Calculated properties

Q: What does r2SCAN+D3(BJ)-ATM give for SrPtWO6 [P312, No. 149]?
A: The enthalpy of formation is -2.03 eV/atom.

Q: What does SOGGA11 give for Sc3FeO [Pm-3m, No. 221]?
A: The enthalpy of formation is -1.03 eV/atom.

Q: What does mBEEF give for C15 TaV2 [Fd-3m, No. 227]?
A: The enthalpy of formation is -0.08 eV/atom.

Task: estimate the r2SCAN+SOC result for K2AcLuSe4 [P2/m, No. 10].
Answer: enthalpy of formation -2.01 eV/atom

Task: estimate the DFT-PBEsol result for CsMgBeI5 [P1].
Answer: enthalpy of formation -1.17 eV/atom

Task: estimate the DFT (LDA) result for Au2AgCuIn2 [C2, No. 5] (remark: doubtful: it includes the strain energy of another functional's geometry).
Answer: enthalpy of formation -0.09 eV/atom

Task: estimate the r2SCAN+rVV10 result for Sc2HfZn [P4/mmm, No. 123] (remark: doubtful: it includes the strain energy of another functional's geometry).
Answer: enthalpy of formation -0.18 eV/atom

Task: estimate the optB86b-vdW result for CuGaAl [P4/nmm, No. 129].
Answer: enthalpy of formation -0.14 eV/atom

Task: estimate the DFT (LDA) result for Ga2AlPAs2 [I-4m2, No. 119].
Answer: enthalpy of formation -0.38 eV/atom

Task: estimate the DFT-PBEsol result for ZrPdSi [Pnma, No. 62].
Answer: enthalpy of formation -1.09 eV/atom

Task: estimate the DFT-PBEsol result for ScZrSn [I4mm].
Answer: enthalpy of formation -0.45 eV/atom

Task: estimate the PET-OMAD-S (machine-learned potential) result for MgYZr2C [P4/mmm].
Answer: enthalpy of formation -0.31 eV/atom

Q: What does PET-OMat-S (machine-learned potential) give for RuRh2Ga3 [P4/mmm, No. 123]?
A: The enthalpy of formation is -0.56 eV/atom.

Task: estimate the DFT (LDA) result for Cs2Ag2SeTe [P-6m2, No. 187].
Answer: enthalpy of formation -0.66 eV/atom

Q: What does optB88-vdW give for MoAu2Ag [P4/mmm] (remark: doubtful: it includes the strain energy of another functional's geometry)?
A: The enthalpy of formation is 0.12 eV/atom.

Q: What does DFT-PBEsol give for In2Sn [C2/m, No. 12]?
A: The enthalpy of formation is 0.00 eV/atom.